Computed values

Q: What does r2SCAN give for N on O's site next to Y on Hf's site in HfZrO4 (space group Pc) (polar orthorhombic phase, Hf and Zr in alternate (001) planes, charge 0, on the O site with 2 Zr at 2.04 to 2.16 Å and 1 Hf at 2.13 Å, atom: Zr with 6 O at 2.06 to 2.25 Å and 1 N at 2.15 Å, 2.2 Å from the defect)?
A: The Zr Bader charge q (ground state) is 2.59 e and the Zr Bader charge variation ΔQ with respect to the perfect lattice is -0.08 e.

Q: What does r2SCAN give for Zr on Y's site next to interstitial H in cubic Y2O3 (space group Ia-3) (charge 0, on the Y site with 6 O at 2.28 Å, atom: Zr with 6 O at 2.07 to 2.15 Å, part of the defect)?
A: The Zr Bader charge q (ground state) is 2.63 e.